First-principles data

| formula | symmetry | system | theory | remark | result |
|---|---|---|---|---|---|
| TlIrS₂ | P6₃/mmc | - | DFT (PBEsol) | - | density of states within about 0.2 eV of the Fermi level 0.228 states/eV per atom; shear modulus (Hill average) 24.99 GPa; Young's modulus (Hill average) 67.46 GPa; elastic constant C11 148.6 GPa; elastic constant C12 69.42 GPa; elastic constant C13 59.41 GPa |
| Mn2CrSnS6 | R3 | - | GAM | - | density of states within about 0.2 eV of the Fermi level 0.277 states/eV per atom; spin polarisation near the Fermi level 94.19 %; largest spin moment on one atom 4.224 μB |
| Ni₇Mg | Fm3̄m | under biaxial strain of +1% in the (001) plane | WC | - | density of states within about 0.2 eV of the Fermi level 1.243 states/eV per atom; spin polarisation near the Fermi level -65.44 %; largest spin moment on one atom 0.516 μB |
| ZrTi₂Se₆ | C2/m | under biaxial strain of -2% in the (001) plane | HSE06+D3(BJ) | - | density of states within about 0.2 eV of the Fermi level 0.041 states/eV per atom |
| TiNbNi₂Zn₂ | P3̄m1 | under biaxial strain of +0.75% in the (0001) plane | DFT (r2SCAN) | - | density of states within about 0.2 eV of the Fermi level 0.465 states/eV per atom; energy relative to the unstrained cell 1.451 meV/atom; mean in-plane stress, positive in tension 2.662 GPa |
| Sb₂STe₂ | Imm2 | in the In₂STe₂ lattice | BLYP | - | density of states within about 0.2 eV of the Fermi level 0.287 states/eV per atom |
| Ni₄GeSi | P4/mmm | - | DFT (r2SCAN) | - | density of states within about 0.2 eV of the Fermi level 0.366 states/eV per atom |
| carbon monoxide | F4̄3m | - | hybrid DFT (HSE06) | - | density of states within about 0.2 eV of the Fermi level 0.110 states/eV per atom |
| bromine | I4/mmm | - | PBEsol+D3 | - | density of states within about 0.2 eV of the Fermi level 0.433 states/eV per atom; mean Fermi velocity 12.62 10⁵ m/s |
| ScCoF₆ | R3̄ | - | DFT (PBEsol) | doubtful: the average over energy may be far from the value at the Fermi level itself, and can even change the other way | density of states within about 0.2 eV of the Fermi level 0.845 states/eV per atom |
| NiCo4Ge2 | R-3m | - | HISS | - | density of states within about 0.2 eV of the Fermi level 0.290 states/eV per atom; spin polarisation near the Fermi level -19.87 %; largest spin moment on one atom 1.843 μB |
| Ba₄Ni | Fdd2 | under biaxial strain of -1% in the (001) plane | WC | - | density of states within about 0.2 eV of the Fermi level 0.813 states/eV per atom |
| Ru₄IrCo | P3m1 | -1.6% uniaxial strain parallel to [112̄0] | vdW-DF2 | - | density of states within about 0.2 eV of the Fermi level 0.910 states/eV per atom; spin polarisation near the Fermi level -3.05 %; largest spin moment on one atom 1.255 μB |
| Zr₃Ru₂Pt | P4/mmm | under biaxial strain of +1% in the (001) plane | DFT (LDA) | - | density of states within about 0.2 eV of the Fermi level 0.728 states/eV per atom |
| RuPt₂Ni₂Co₅ | P4mm | - | DFT (PBEsol) | - | density of states within about 0.2 eV of the Fermi level 1.666 states/eV per atom; spin polarisation near the Fermi level -57.78 %; largest spin moment on one atom 1.829 μB |
| dicobalt carbide | Pnnm | +1.6% axial strain along [001] at fixed cross-section | DFT (LDA) | - | density of states within about 0.2 eV of the Fermi level 0.964 states/eV per atom |
| Ba₂CoPO₆ | Fm3̄m | in the Sr₂CoPO₆ lattice | DFT (r2SCAN) | doubtful: the run may have ended in a false, metastable or unconverged electronic or spin state | density of states within about 0.2 eV of the Fermi level 0.393 states/eV per atom |
| Sc2SbS | Pmmn | - | DFT (r2SCAN) | - | density of states within about 0.2 eV of the Fermi level 0.461 states/eV per atom; shear modulus (Hill average) 52.11 GPa; Young's modulus (Hill average) 128.4 GPa; Poisson's ratio (Hill average) 0.232; longitudinal speed of sound in a polycrystal 5.690 km/s; transverse speed of sound in a polycrystal 3.360 km/s |
| Sr₂Zn₄Ga₃Sn | P4̄m2 | pressurized to 6 GPa | DFT (PBEsol) | - | density of states within about 0.2 eV of the Fermi level 0.314 states/eV per atom |
| Si₅GeSn₄ | R3m | - | DFT (PBEsol) | - | density of states within about 0.2 eV of the Fermi level 0.029 states/eV per atom |
| Ir₆Ge₂Si | P6̄2m | - | DFT (r2SCAN) | - | density of states within about 0.2 eV of the Fermi level 0.589 states/eV per atom; elastic constant C11 295.8 GPa; elastic constant C12 385.5 GPa; elastic constant C13 188.4 GPa; elastic constant C33 491.4 GPa; elastic constant C44 101.2 GPa |
| Mn₃CdO₄ | Pmmm | - | PBEsol+SOC | not the ground state | density of states within about 0.2 eV of the Fermi level 0.244 states/eV per atom; largest spin moment on one atom 4.463 μB; largest orbital moment on one atom, in size 0.001 μB |
| Zr2CoNiSi2 | C2/m | +0.75% uniaxial strain along [100] | OFR2 | - | density of states within about 0.2 eV of the Fermi level 0.597 states/eV per atom |
| Zr₄NbN₄ | I4/m | in the Ti₄NbN₄ lattice | DFT (PBEsol) | - | density of states within about 0.2 eV of the Fermi level 0.343 states/eV per atom; shear modulus (Hill average) 204.7 GPa; Young's modulus (Hill average) 541.7 GPa; elastic constant C11 874.7 GPa; elastic constant C12 366.8 GPa; elastic constant C13 238.3 GPa |